Calculated properties

Formula & Symmetry & Method & Density of states within about 0.2 eV of the Fermi energy [states/eV per atom] \\
\hline
Ga$_{4}$P$_{3}$Bi & #160 & AM05 & 0.128 \\